* fluorinated rutile SnO2(110), with 4.7 terminal F and 4.7 bridging F per nm², recoil ejection of O from the surface, outward normal impulse on the oxygen atom, bound to the surface via 3 tin neighbors and recessed 2.02 Å from the highest atom, recoil energy 9.171 eV, one trajectory in a 1.29 nm² cell at 0 K: r²SCAN molecular dynamics normal kinetic energy of the O atom at 71.14 fs 0.92 eV
* Si0.5Ge0.5(100)-(2×1), with one H on each dimer atom, then modified (added O: 6.5 per nm²), recoil ejection of O from the surface, kick along the outward normal to the O atom, which has 2 O-Si bonds to the surface and lies 1.21 Å below the highest atom, 1.22 nm² cell at 0 K, one trajectory after a recoil of 12.02 eV: r²SCAN molecular dynamics normal kinetic energy of the O atom at 71.88 fs 0.32 eV, normal kinetic energy of the O atom at 99.82 fs 0.24 eV